Computed values

formula & symmetry & system & functional & mean electron mass [electron masses] \\
\hline
CaK$_2$C$_2$O$_6$ & R$\bar{3}$m & +3% biaxial (0001) strain at constant perpendicular cell length & PBE+D4 & 0.74 \\